First-principles data

fivefold site of GaF3(01-12), reaction Ga* + 3 F* + 3 H(Me2amd)(g) → Ga vacancy + Ga(Me2amd)3(g) + 3 HF(g) (Me2amd = N,N'-dimethylacetamidinate) at a top Ga atom (originally bonded to 5 F), cell area 2.01 nm² / HSE06-D3(BJ)//r2SCAN+rVV10 (remark: r2SCAN+rVV10 missed its lab check on which materials etch) / overall energy of reaction per atom etched: 4.19 eV
surface-fluorinated monoclinic ZrO2(-111) (F coverage: 18.0 atoms/nm²), reaction Zr* + 4 F* + 4 Zn(C2H5)2(g) → Zr vacancy + Zr(C2H5)4(g) + 4 ZnF(C2H5)(g) at a top Zr atom (originally bonded to 6 F; already out on the surface, 6.4 Å from its lattice site), surface: rebuilt, cell area: 1.33 nm² / HSE06-D3(BJ)//r2SCAN+rVV10 (remark: r2SCAN+rVV10 missed its lab check on which materials etch; the surface has many rebuilt forms, and lower ones may exist; the surface is metastable, as it has a lower form) / overall energy of reaction per atom etched: 7.43 eV
amorphous ZrF4, reaction Zr* + 4 F* + 3 HI(g) → Zr vacancy + ZrFI3(g) + 3 HF(g) at a top Zr atom (originally bonded to 6 F), 1.39 nm² cell / ωB97M-V//r2SCAN+rVV10 (remark: r2SCAN+rVV10 missed its lab check on which materials etch; one site of one small amorphous model) / overall energy of reaction per atom etched: 4.03 eV
α-AlF3(01-12) at its sixfold-coordinated site, reaction Al* + 3 F* + HNMe2(g) → Al vacancy + AlF2(NMe2)(g) + HF(g) at a top Al atom (originally bonded to 6 F), cell area 1.92 nm² / r2SCAN+rVV10 (remark: this method missed its lab check on which materials etch) / overall energy of reaction per atom etched: 6.65 eV